First-principles data

Within DFT (PBEsol), hexagonal InAu₂La (P6₃/mmc) is found to have a near-Fermi-level density of states (DOS, window half-width ≈ 0.2 eV) of 0.601 states/eV per atom, a G_VRH of 30.69 GPa, an E_VRH of 82.93 GPa, a stiffness matrix element C11 of 135.3 GPa, a stiffness matrix element C12 of 78.73 GPa and a stiffness matrix element C13 of 66.49 GPa. Within DFT (PBEsol), a tetragonal SnCuAg₂Se₄(100) slab (I4̄) (5.9 Å film) is found to have a near-Fermi-level density of states (DOS, window half-width ≈ 0.2 eV) of 0.531 states/eV per atom. Within hybrid DFT (HSE06), a tetragonal InAgAu(110) slab (I4mm) (6.7 Å film) (remark: doubtful) is found to have a near-Fermi-level density of states (DOS, window half-width ≈ 0.2 eV) of 0.334 states/eV per atom. Within vdW-DF2, the (010) surface of CaAu3Sn3 (P21/m) (9.4 Å film) is found to have a near-Fermi-level density of states (DOS, window half-width ≈ 0.2 eV) of 0.416 states/eV per atom. Within hybrid DFT (HSE06), an orthorhombic Sn₂Zn₂La₃(100) slab (Immm) (8.9 Å film) is found to have a near-Fermi-level density of states (DOS, window half-width ≈ 0.2 eV) of 0.803 states/eV per atom. a cubic TcCs₂Br₆(110) slab (Fm3̄m) (14.8 Å film) was studied in DFT (PBEsol), where its near-Fermi-level density of states (DOS, window half-width ≈ 0.2 eV) equals 1.448 states/eV per atom. an orthorhombic Ni₃La₃Ge₂(110) slab (Cmcm) (7.8 Å film) was studied in DFT (LDA), where its near-Fermi-level density of states (DOS, window half-width ≈ 0.2 eV) equals 0.747 states/eV per atom. Within DFT (PBEsol), a thin film exposing the (110) face of MoTi₂Mg (about 9 Å thick (on the ordered crystal's own axes)) is found to have a near-Fermi-level density of states (DOS, window half-width ≈ 0.2 eV) of 1.220 states/eV per atom.